Au (Fm-3m), Cu_Au at the ISF on the (111) plane | r²SCAN (VASP) (remark: this method missed its lab check; no larger than its uncertainty) | Δγ per 1% of sites (dilute random solution estimate): 0.2 mJ/m²
Cu (Fm-3m), In_Cu at the (111) extrinsic stacking fault | r2SCAN (remark: this method missed its lab check) | Δγ per 1% of sites (dilute random solution estimate): -5.3 mJ/m²
Rh (Fm-3m), Pd on Rh's site at the coherent twin boundary on (111) | r2SCAN (remark: this method missed its lab check) | Δγ per 1% of sites (dilute random solution estimate): 0.9 mJ/m²
Ru (P6₃/mmc), Sc replacing Ru at the I_2 fault, (0001) plane, | r2SCAN (remark: this method missed its lab check) | Δγ per 1% of sites (dilute random solution estimate): -30.3 mJ/m²
Al (Fm-3m), Ca substituting for Al at the (111) coherent twin boundary | r²SCAN (VASP) (remark: this method missed its lab check; the reference site may not be converged) | Δγ per 1% of sites (dilute random solution estimate): -5.6 mJ/m²